Simulation summary

monoclinic Sr<sub>2</sub>Fe(BO<sub>3</sub>)<sub>2</sub> [C2/m] by r²SCAN+U → conduction-band effective mass 2.50 m_e
Cs2MnF6 [Fm-3m] by r²SCAN+U → conduction-band effective mass 7.40 m_e
monoclinic ZnMn<sub>3</sub>O(PO<sub>4</sub>)<sub>3</sub> [P2<sub>1</sub>/m] by r²SCAN+U → conduction-band effective mass 1.30 m_e
rhombohedral LiSr<sub>3</sub>OsO<sub>6</sub> [R-3c] by DFT-r2SCAN → conduction-band effective mass 4.00 m_e